Computed values

formula, space group, measured, method, Debye temperature from elastic wave velocities [K]
wurtzite AlN, "P63mc, hexagonal", "Debye temperature 950 K (hexagonal, from elastic constants, from polycrystalline elastic constants)", PBE, 924.4